First-principles data

Formula  System  Functional  Remark  Result
RhIn on AlGaN2(000-1)  -  r2SCAN with HSE06 band edges  this method failed its lab check  φBn 2.79 eV; φBp 1.39 eV
a-Nb2O5 on an AlGaAs2 substrate  -  r2SCAN with hybrid band edges  a learned potential made the glass; this method failed its lab check  conduction band offset of Nb2O5 with respect to AlGaAs2 -0.38 eV; valence band offset of AlGaAs2 with respect to Nb2O5 3.913 eV
TaSe2 contact to single-layer PdSe2  -  r2SCAN+rVV10 with HSE06 band edges  this method failed a lab check: a barrier's change between two contacts, against spectra  φBn 1.674 eV; φBp 0.571 eV
TiAl on a ZnSe (001) substrate  -  r2SCAN with HSE06 band edges  this method failed a lab check: a barrier's change between two contacts on one III–V crystal; this method failed a lab check: a barrier's change between two nitrides or other such compounds on Si or Ge  φBn 1.09 eV; φBp 1.20 eV
CuGa2 on an AlGaN2 (10-10) substrate  -  r2SCAN with HSE06 band edges  this method failed its lab check  φBn 1.71 eV; φBp 2.47 eV
HfIr3 on a CdZnTe2 (001) substrate  -  r2SCAN with HSE06 band edges  this method failed its lab check  φBn 0.76 eV; φBp 0.72 eV
Ir2Si on a Si (001) substrate, with segregated P  -  r2SCAN with HSE06 band edges  this method failed its lab check  φBn 0.62 eV; φBp 0.50 eV
V2C on 4H-SiC(0001)  -  r2SCAN with HSE06 band edges  this method failed its lab check  φBn 1.33 eV; φBp 1.80 eV
film of V3Sn (111) on CeO2 (111)  -  r2SCAN+rVV10 with HSE06 band edges  this method failed a lab check: a barrier's change between two metals on one substrate  φBn 0.74 eV; φBp 2.74 eV
ErGa2 on an AlGaN2 (10-10) substrate  -  r2SCAN with HSE06 band edges  this method failed its lab check; 4f levels left out  φBn 1.47 eV; φBp 2.71 eV
Ta on GaSb(110)  -  r2SCAN with HSE06 band edges  this method failed a lab check: a barrier's change between two contacts on one III–V crystal; this method failed a lab check: a barrier's change between two nitrides or other such compounds on Si or Ge  φBn 0.33 eV; φBp 0.21 eV
film of Sb (0001) on cubic ZnS (110)  -  r2SCAN+rVV10 with HSE06 band edges  this method failed a lab check: a barrier's change between two metals on one substrate  φBn 1.47 eV; φBp 1.93 eV
V3Ir on a Ga2AsSb (001) substrate  -  r2SCAN with HSE06 band edges  this method failed its lab check  φBn 0.12 eV; φBp 0.30 eV
Co on β-Ga2O3(001)  -  r2SCAN with HSE06 band edges  this method failed its lab check  φBn 0.82 eV; φBp 3.36 eV
Sc5Si3 on a Si (111) substrate, with segregated Zr  -  r2SCAN with HSE06 band edges  this method failed its lab check  φBn 0.20 eV; φBp 0.92 eV
Ag (001)/CaSnO3 (001) interface  -  r2SCAN+rVV10 with HSE06 band edges  -  φBn 1.00 eV
ScAl3 on AlN(000-1)  -  r2SCAN with HSE06 band edges  this method failed its lab check  φBn 2.12 eV; φBp 3.49 eV
film of HfN (100) on Zn3P2 (001)  -  r2SCAN+rVV10 with HSE06 band edges  this method failed a lab check: a barrier's change between two metals on one substrate  φBn 1.01 eV; φBp 0.16 eV
I4/mcm Ta2Ni(211) on Fm-3m LiH(100)  -  r2SCAN+rVV10 with HSE06 band edges  this method failed a lab check: a barrier's change between two metals on one substrate  φBn 0.29 eV; φBp 3.67 eV
film of DyH2 (111) on InGaP2 (100) [zincblende (110)]  -  r2SCAN+rVV10 with HSE06 band edges  this method failed a lab check: a barrier's change between two metals on one substrate; 4f levels left out  φBn 0.69 eV; φBp 1.09 eV
Pt (001)/Sr-terminated SrHfO3 (101) interface  -  r2SCAN+rVV10 with HSE06 band edges  -  φBn 2.95 eV
film of Pd (110) on BP (110)  -  r2SCAN+rVV10 with HSE06 band edges  this method failed a lab check: a barrier's change between two metals on one substrate  φBn 1.29 eV; φBp 0.66 eV
Co3B on an α-Ga2O3 (0001) substrate  -  r2SCAN with HSE06 band edges  this method failed its lab check  φBn 0.50 eV; φBp 4.12 eV
film of HfN (100) on Mg2Ge (111)  -  r2SCAN+rVV10 with HSE06 band edges  this method failed a lab check: a barrier's change between two metals on one substrate  φBn -0.12 eV; φBp 0.54 eV
NiGe(001)/Ge(001) interface with N substituted for Ge  1.03×10¹⁴/cm²  r2SCAN meta-GGA  another sort of site lies lower; the Fermi level reaches a band edge; an idealized interface; this method failed its lab check  electron injection barrier at the contact 0.30 eV; Schottky barrier height for holes 0.05 eV
TiN(001)/InP(001) interface with interstitial H  1.43×10¹⁴/cm²  r2SCAN meta-GGA  the Fermi level reaches a band edge; an idealized interface; this method failed its lab check on Si and Ge  electron injection barrier at the contact 0.38 eV; Schottky barrier height for holes 0.65 eV
LaC2 on a β-Ga2O3 (100) substrate  -  r2SCAN with HSE06 band edges  this method failed its lab check  φBn 0.04 eV; φBp 4.14 eV
film of AlB2 (10-11) on orthorhombic BaTiO3 (100)  -  r2SCAN+rVV10 with HSE06 band edges  this method failed a lab check: a barrier's change between two metals on one substrate  φBn 0.19 eV; φBp 3.32 eV
monolayer PdS2 on TiSe2  -  r2SCAN+rVV10 with HSE06 band edges  this method failed a lab check: a barrier's change between two contacts, against spectra  φBn 1.298 eV; φBp 0.939 eV
Zr5Si3 on a Si (001) substrate, with segregated Ba  -  r2SCAN with HSE06 band edges  this method failed its lab check  φBn 0.21 eV; φBp 0.90 eV
film of LaZn (110) on ScAlO3 (001)  -  r2SCAN+rVV10 with HSE06 band edges  this method failed a lab check: a barrier's change between two metals on one substrate  φBn 2.31 eV; φBp 4.23 eV
Ta on AlAs(001)  -  r2SCAN with HSE06 band edges  this method failed a lab check: a barrier's change between two contacts on one III–V crystal; this method failed a lab check: a barrier's change between two nitrides or other such compounds on Si or Ge  φBn 0.79 eV; φBp 1.20 eV